crystal	symmetry	system	functional	remark	result
Sc4Ba3O9	R-3m	O(i) center, in the growth limit that most favours this defect	r2SCAN with HSE06 band edges	further charges may be stable	formation energy with Fermi level at valence band top (charge +2) 1.17 eV
TaPtAl	I4mm	-	DFT-r2SCAN	-	field gradient Vzz (Pt) -5.58 ×10²¹ V/m²; field gradient's asymmetry (Pt) 0.00